| crystal | case | theory | remark | electric quadrupole coupling constant C_Q of the O-17 nucleus [MHz] |
|---|---|---|---|---|
| amorphous InGaZnO4 with a low mass density of 4.75 g cm⁻³ | O atom (bonded to 2 Ga and 1 Zn; 3.67 Å from the defect) at interstitial H (charge +1; as a hydroxyl; nearest metals Ga at 2.4 Å, In at 2.6 Å, Zn at 2.8 Å, Ga at 3.2 Å and Zn at 3.3 Å) | LAK on r2SCAN geometries | such values missed their lab check; a learned potential made the glass | -4.75 |